Simulation summary

r2SCAN+rVV10 gives tetragonal BaMg2Sn2 [P4/nmm, tetragonal] (wavelength: 633, thickness: 10) a b* value of -7, a CIELAB chroma C*_ab of 8, a solar absorptivity of a planar surface of 49 %, a luminous transmittance in daylight (10 nm film) of 22 %, a hyperbolic window width ΔE of 0.83 eV and a polarization contrast in reflectance at 633 nm of 14 points.
r2SCAN+rVV10 predicts that monoclinic Cs3Zr4Se8 [Pm, monoclinic] has a net magnetization of 0.00 μB/atom.
DFT-r2SCAN gives rhombohedral Ca2YAs2 [R-3m, rhombohedral] a phonon-limited resistivity at 300 K along the most conductive direction (r2SCAN) of 36.62 micro-ohm cm, a resistivity ratio of the least conductive to the most conductive direction at the r2SCAN level of 9.9, a phonon contribution to the resistivity at 77 K (Ziman formula, r2SCAN meta-GGA) of 9.51 micro-ohm cm, a r2SCAN relative temperature coefficient of the electron-phonon resistivity, d(ln ρ)/dT, at 300 K of 0.35 % per K, a Drude mean free time of electrons at 300 K from the r2SCAN functional of 27.6 fs and a r2SCAN plasma frequency of 1.84 eV.
DFT-r2SCAN gives rhombohedral TlI3 [R-3m, rhombohedral] a clamped-ion dielectric permittivity ε(∞) of 6.46.
DFT-r2SCAN predicts that Li5Zn4 [P-3m1] has a heat of formation of -0.18 eV per atom.
DFT-r2SCAN gives tetragonal CeTh2O4Se2 [I4mm, tetragonal] a calculated band gap of 0.38 eV.
DFT-r2SCAN predicts that orthorhombic LiMgH3 [Pna2_1, orthorhombic] has a heat of formation of -0.33 eV per atom.
DFT-r2SCAN predicts that BaBiPoTe2 [P4/nmm] has a solar absorptivity of a planar surface of 35 %, a plasmonic figure of merit −ε′/ε″ at 633 nm of 0.97, a R(633 nm) of 67 % and a luminous transmittance in daylight (10 nm film) of 69 %.